We ran HSE03 on trigonal AlTaTi<sub>2</sub>C<sub>2</sub> in #156 and found that its theoretical VBM–CBM gap is 0.00 eV.

We ran PBEsol on cubic Fe<sub>4</sub>TiSc in #216 (remark: doubtful; without LO-TO splitting) and found that its highest-frequency Γ mode without LO–TO splitting is 386 cm^-1.

When tetragonal Fe<sub>3</sub>N<sub>2</sub> in #139 is calculated with PBEsol+SOC (remark: not the ground state), the net magnetic moment μ is 0.00 μ_B/atom.

We ran r²SCAN on InGa3Sb4 in R3m and found that its formation energy per atom is -0.21 eV atom⁻¹.